Ba2PdGa (R3m, no. 160); r2SCAN+rVV10 (remark: the magnetic order is undecided); maximum magnetic moment on an individual atom: 0.07 μ_B; μ_0M_s: 0.06 T; abs(P(EF)): 43 %
Co5Al3 (Cmmm, no. 65); PBEsol; modulus of rigidity: 81 GPa; tensile modulus: 214 GPa
Ho3Cu7Si4 (C2/m, no. 12); r2SCAN; B0: 122 GPa
rhombohedral Bi2Te3 (R-3m); HSE06; calculated direct band gap: 0.86 eV; bandgap calculated with spin–orbit coupling (SOC): 0.09 eV; vs lab value: smallest direct gap = 0.18 eV, band gap = 0.15 eV (300 K)